Compound	Case	Method	Minimum bond distance r_min(Si–O) [Å]	Maximum bond distance r_max(Si–O) [Å]	Interatomic distance between bonded Si and C atoms [Å]	Perpendicular height above the outermost heavy atom of the adsorbate-free substrate [Å]
α-cristobalite SiO2(101) surface with 4.9 single silanol groups per nm²	Si atom (in a molecule with no bond to the surface; bonded to 3 O and C) of intact adsorbed SiPh(OMe)3, 0.61 nm⁻² coverage	r²SCAN+rVV10	1.63	1.64	1.85	2.1